DFT results

* rhombohedral CaCO3(10-11) deposited on orthorhombic SnWO4(010), fit 2: r2SCAN+rVV10 interfacial work of separation 0.465 J m⁻², shortest film–substrate distance 2.16 angstrom, interface dipole barrier 0.396 eV
* tetragonal In(001) deposited on cubic CdO(100): r2SCAN+rVV10 (remark: this method failed a lab check: work of separation) interfacial work of separation 0.993 J m⁻²
* hexagonal MoS2(0001)/monoclinic La2Si2O7(011): r2SCAN+rVV10 with HSE06 band edges valence band step from La2Si2O7 to MoS2 0.216 eV, conduction band step from La2Si2O7 to MoS2 -5.29 eV
* Au(001)/paratellurite-structured TeO2(101) interface: r2SCAN+rVV10 with HSE06 band edges electron Schottky barrier 1.68 eV
* β-Al0.5In0.25Ga1.25O3/β-Al0.5Ga1.5O3 heterojunction on β-Ga2O3(010): a dielectric-dependent hybrid+SOC conduction band step from β-Al0.5In0.25Ga1.25O3 to β-Al0.5Ga1.5O3 0.234 eV, calculated energy gap of β-Al0.5In0.25Ga1.25O3 5.17 eV, calculated energy gap of β-Al0.5Ga1.5O3 5.44 eV
* Fm-3m LaBi(100) on P4/nmm PbClF(001): r2SCAN+rVV10 shortest film–substrate distance 3.09 angstrom, interface dipole barrier -0.381 eV
* B2 Hf1 Ta2 [#127]: r2SCAN mass per unit volume 14.28 g/cc, energy above the lowest-energy combination of other phases 130 meV/atom, cohesive energy 7.51 eV atom⁻¹, total density of states (TDOS) at E_F 0.47 per eV per atom
* Fm-3m BaF2(111) on Fm-3m PbSe(100), fit 4: r2SCAN+rVV10 with HSE06 band edges valence band step from PbSe to BaF2 -4.97 eV, conduction band step from PbSe to BaF2 3.55 eV